{"formula": "SrNiAl2", "sg": "R-3m", "case": "Pb substituting for Al, 1 in 16", "xc": "hybrid DFT (HSE06)", "substitution energy E_sub [eV]": 0.16}
{"formula": "Li2B2S5", "sg": "Cmcm", "case": "point defect Si_B, 1 of 8 replaced", "xc": "PET-OMat-S (machine-learned potential)", "substitution energy E_sub [eV]": 0.57}
{"formula": "Cd3MgTe4", "sg": "Pm", "case": "neutral point defect V_Cd (site 3 of 3), simulation box of 32 atoms", "xc": "TASK", "remark": "doubtful: the moment doesn't fit the electron count, so bands are partly filled on this k-mesh", "net μ_spin per cell [μB]": 1.243, "maximum atom-resolved spin moment [μB]": 0.170}
{"formula": "yttrium hexaboride", "sg": "Pm-3m", "case": "point defect N_B, 1 of 48 replaced", "xc": "hybrid DFT (HSE06)", "remark": "doubtful: it includes the strain energy of another functional's geometry", "substitution energy E_sub [eV]": 2.80}
{"formula": "BiSO", "sg": "I4/mmm", "case": "(100) slab, 3.9 Å slab", "xc": "hybrid DFT (HSE06)", "remark": "doubtful: it includes the strain energy of another functional's geometry", "surface energy γ [J/m^2]": 0.30}
{"formula": "Y2SiS", "sg": "I41/amd", "case": "neutral S interstitial, 32-atom cell", "xc": "hybrid DFT (HSE06)", "average DOS within approximately ±0.4 eV of the Fermi level [states/eV per atom]": 0.168}
{"formula": "In2Ag2Ca", "sg": "Fmmm", "case": "point defect Mg_In (5-fold site), 1 of 12 replaced", "xc": "DFT-LDA", "average DOS within approximately ±0.4 eV of the Fermi level [states/eV per atom]": 0.449}
{"formula": "FeCrY2", "sg": "R3m", "case": "vanadium dopant on a chromium site, 1 of 7 replaced", "xc": "hybrid DFT (HSE06)", "substitution energy E_sub [eV]": -1.10}
{"formula": "SnMn2ZnO6", "sg": "R3", "case": "point defect N_O (3-fold site), 1 of 24 replaced", "xc": "DFT (PBEsol)", "net μ_spin per cell [μB]": 31, "maximum atom-resolved spin moment [μB]": 3.634}
{"formula": "Ga8Te2Se3S3", "sg": "P1", "case": "neutral point defect V_Te (site 2 of 2), 32-atom supercell, referenced to the pure elements", "xc": "r²SCAN+D4", "remark": "doubtful: it includes the strain energy of another functional's geometry", "defect formation enthalpy ΔHf [eV]": 1.85}
{"formula": "CdCu2SiSSe3", "sg": "Cm", "xc": "PET-OMAD-S (machine-learned potential)", "Hill shear modulus [GPa]": 24.25, "polycrystalline Young's modulus (Hill) [GPa]": 65.23, "Voigt-Reuss-Hill Poisson ratio ν_VRH": 0.345, "longitudinal wave speed cL in a polycrystal [km s⁻¹]": 4.395, "transverse wave speed cT in a polycrystalline solid [km s⁻¹]": 2.140, "Debye temperature from elastic constants [K]": 259.3}
{"formula": "Zn3Sr", "sg": "C2/m", "xc": "hybrid DFT (HSE06)", "remark": "doubtful: it includes the strain energy of another functional's geometry", "heat of formation [eV atom⁻¹]": -0.16}